First-principles data

monoclinic AuNaI3 (100) surface (C2/m), 11.0 Å film
functional: mBEEF
computed band-gap energy: 0.73 eV

pyrochlore lutetium pyrogermanate (Fd-3m)
functional: DFT-HSE06
median of the optical transition energies: 11.60 eV

Ba2Sr6Au (Fm-3m), (111) surface, 21.1 Å film
functional: r2SCAN+SOC
electron work function: 2.54 eV

tetragonal BiBa4Se2 (I41/amd), I atom occupying a Se lattice site, 1 in 8
functional: DFT-r2SCAN
energy of substitution: 1.41 eV

rhombohedral lithium niobate (R3c), Ni atom occupying a Li lattice site, 1 in 8
functional: DFT-r2SCAN
net μ_spin per cell: 1 μB
largest single-site spin moment (m_max): 1.524 μB

orthorhombic VWTa2S8 (Pmm2), Cl atom occupying a S lattice site (next to 1 Ta and 2 V), 1 in 16
functional: PBEsol+DMFT
largest lasting magnetic moment of any d shell in the paramagnetic regime: 0.874 μB
max. d-shell μ_inst: 1.965 μB

triclinic silica (P1), Nb atom occupying a Si lattice site (site 2 of 4), 25% Nb
functional: TASK
remark: doubtful: differences from other cells or methods may come from unequal k-meshes, smearings or other settings
largest single-site spin moment (m_max): 0.737 μB

cubic CdNi4Sc (F-43m), Fe atom occupying a Ni lattice site, 1 in 16
functional: DFT-r2SCAN
unit cell dimension a: 6.842 Å
average distance from the impurity site to the 6 nearest atoms: 2.387 Å
relative variation of the volume per atom: 1.016 %